Simulation summary

| Crystal | Case | Theory | Remark | Result |
|---|---|---|---|---|
| a-SiO2 with an OH site density of 4.1 sites/nm² | reaction [C10H22Si]H* + RuO4 → [C10H22Si]ORuO2(OH)* at a full inhibitor layer of (dimethylamino)dimethyl(octyl)silane (bound by SiMe2(nOct)(NMe2) + H* → SiC10H23* + C2H7N; 2.8 per nm²), A = 1.45 nm², P = 10 Pa | transition-state theory on r²SCAN+rVV10 | not checked against measurements; one patch of a glass that a learned potential made; the reference layer relaxed to a lower form; the slab has a lower form; with estimated vibrations | log10(net TOF / s⁻¹) at 150 °C, without competing reactions -3.8; log10(net TOF / s⁻¹) at 250 °C, without competing reactions -2.9; log10(net TOF / s⁻¹) at 350 °C, without competing reactions -2.5 |
| clean (100) surface of TiN | reaction [C2H5O]* + MoF6 → F* + [C2H5O]MoF5 at a full inhibitor layer of ethanol (bound by EtOH → C2H5O* + ½ H2; 6.7 per nm²), in-plane cell area 1.78 nm² | rev-vdW-DF2//r²SCAN+rVV10 | not checked against measurements; from a constrained structure, not a true saddle; the top may be a constrained point on the way into the layer | energy of the transition state with respect to the separated reactants 0.19 eV |